Computed values

When rhombohedral Y2NiCoO6 (R-3) is calculated with DFT-HSE06, the computed least direct gap is 2.06 eV.
When Ho5Si3C (P63/mcm) is calculated with DFT-r2SCAN, the interband ε2 (0.5 eV) is 28, the interband ε2 (0.75 eV) is 17, the interband ε2 (1 eV) is 27, the interband ε2 (1.25 eV) is 26, the interband ε2 (1.5 eV) is 15 and the interband ε2 (2 eV) is 14.
When tetragonal SrPtAgGa2 (P4/nmm) is calculated with DFT-r2SCAN, the states at the Fermi level is 0.48 per eV per atom.
When cubic ThAg5 (F-43m) is calculated with DFT-r2SCAN, the mean Bader basin volume (Th) is 23.1 Å³ and the mean Bader basin volume (Ag) is 19.4 Å³.